Q: What does hybrid DFT (HSE06) give for BiHgBaRb in F-43m, #216?
A: The formation energy is -0.66 eV per atom.

Task: estimate the PET-OMat-S (machine-learned potential) result for SnMg3Pb2S6 in P3m1, #156.
Answer: formation energy -0.91 eV per atom

Q: What does hybrid DFT (HSE06) give for ZnCu6Ni in P4/mmm, #123 (remark: doubtful: it includes the strain energy of another functional's geometry)?
A: The formation energy is -0.01 eV per atom.

Task: estimate the DFT (r2SCAN) result for CuNi2Ca2 in Immm, #71.
Answer: formation energy -0.10 eV per atom

Task: estimate the MACE-MPA-0 (machine-learned potential) result for CaCsSbCl6 in P312, #149.
Answer: formation energy -1.81 eV per atom

Q: What does DFT (r2SCAN) give for Ni12Pt3Mn in P4/mmm, #123?
A: The formation energy is -0.11 eV per atom.

Q: What does optB88-vdW give for Ba2Ca2Hg4BiSb3 in Cm (remark: doubtful: it includes the strain energy of another functional's geometry)?
A: The formation energy is -0.74 eV per atom.

Q: What does DFT (r2SCAN) give for Cs2MnBr4 (cesium tetrabromomanganate) in I4/mmm, #139 (remark: not the ground state)?
A: The formation energy is -1.84 eV per atom.